Task: estimate the r²SCAN+rVV10 result for SF<sub>4</sub> adsorbed on the bare (0001) facet of Ru (associative (non-dissociative) adsorption at 0.99 nm⁻²) (remark: at best metastable, as a reacted form is lower in r2SCAN+rVV10).
Answer: adsorbate net charge from Bader analysis -0.80 e and adsorption-induced work function change 0.57 eV